{"compound": "MoI4 on Si-terminated tetragonal MoSi2(112) with 19.4 preadsorbed Mo atoms per nm²", "system": "lateral cell area: 1.24 nm²", "method": "rev-vdW-DF2", "remark": "the surface itself rearranges; the layer rearranges into a lower form than its reference; an adsorbed state may be short-lived; it may split as it lands", "minimum Mo(ads)-Mo(surf) bond distance [Å]": 2.36, "shortest I-Mo distance (adsorbate I, surface Mo) [Å]": 2.78, "d_max(Mo-I) within the adsorbate [Å]": 3.07}
{"compound": "amorphous In-Ga oxide (In:Ga = 1:5)", "system": "Ga atom (bonded to 4 O; 2.62 Å from the defect) at interstitial H (charge +1; as a hydroxyl; nearest metals Ga at 2.5 Å, Ga at 2.6 Å, In at 2.7 Å, Ga at 3.2 Å and Ga at 3.4 Å)", "method": "LAK on r²SCAN geometries", "remark": "such values missed their lab check; a learned potential made the glass; includes a lasting rearrangement of the glass", "gallium-71 quadrupolar coupling C_Q [MHz]": 17.3}